[MACE-MPA-0 (machine-learned potential)] InPd₂Ti (space group P4/mmm): stiffness matrix element C44 = 41.14 GPa, isotropic Poisson ratio (VRH) = 0.361
[PBEsol] CuRuSc₂ (space group Fm-3m): stiffness matrix element C44 = 60.03 GPa, isotropic Poisson ratio (VRH) = 0.329, longitudinal wave velocity of the polycrystalline aggregate = 5.441 km s⁻¹, speed of sound (shear waves, polycrystal) = 2.745 km s⁻¹, Debye temperature derived from elastic moduli = 362.7 K
[PET-OMat-S (machine-learned potential)] C₂LiNiO₆ (space group R-3): stiffness matrix element C44 = 20.51 GPa, isotropic Poisson ratio (VRH) = 0.234, longitudinal wave velocity of the polycrystalline aggregate = 5.778 km s⁻¹, speed of sound (shear waves, polycrystal) = 3.406 km s⁻¹, Debye temperature derived from elastic moduli = 528.4 K
[MACE-MPA-0 (machine-learned potential)] CoPt₂Si₄Ti₂ (space group P-3m1): stiffness matrix element C44 = 44.86 GPa, isotropic Poisson ratio (VRH) = 0.377, longitudinal wave velocity of the polycrystalline aggregate = 5.534 km s⁻¹, speed of sound (shear waves, polycrystal) = 2.463 km s⁻¹, Debye temperature derived from elastic moduli = 328.1 K
[PET-OMat-S (machine-learned potential)] CaLa5S8 (space group I-4): stiffness matrix element C44 = 26.50 GPa, isotropic Poisson ratio (VRH) = 0.296, longitudinal wave velocity of the polycrystalline aggregate = 4.695 km s⁻¹, speed of sound (shear waves, polycrystal) = 2.526 km s⁻¹, Debye temperature derived from elastic moduli = 292.3 K
[PET-OMAD-S (machine-learned potential)] Re₄V₃ (space group R-3): stiffness matrix element C44 = 120.0 GPa, isotropic Poisson ratio (VRH) = 0.318, longitudinal wave velocity of the polycrystalline aggregate = 5.370 km s⁻¹, speed of sound (shear waves, polycrystal) = 2.774 km s⁻¹, Debye temperature derived from elastic moduli = 386.0 K
[PET-OMat-S (machine-learned potential)] CdFePt₂ (space group P4/mmm): stiffness matrix element C44 = 65.11 GPa, isotropic Poisson ratio (VRH) = 0.338, longitudinal wave velocity of the polycrystalline aggregate = 3.948 km s⁻¹, speed of sound (shear waves, polycrystal) = 1.951 km s⁻¹, Debye temperature derived from elastic moduli = 259.8 K
[MACE-MPA-0 (machine-learned potential)] BGa₄P₅ (space group I-4m2): stiffness matrix element C44 = 56.31 GPa, isotropic Poisson ratio (VRH) = 0.287, Vickers hardness (empirical model) = 6.492 GPa, longitudinal wave velocity of the polycrystalline aggregate = 6.054 km s⁻¹, speed of sound (shear waves, polycrystal) = 3.310 km s⁻¹, Debye temperature derived from elastic moduli = 413.2 K